DFT results

- Ba3Sr2 in R-3m: DFT-r2SCAN ωp 1.28 eV, Fermi velocity vF (rms) 1.94 ×10⁵ m/s, ρ0 × λ 66.7 ×10⁻¹⁶ Ω m², plasma frequency along the direction where it is lowest 0.39 eV, largest intraband plasma frequency 1.54 eV, figure of merit ρλ along the optimal transport axis 46.6 ×10⁻¹⁶ Ω m²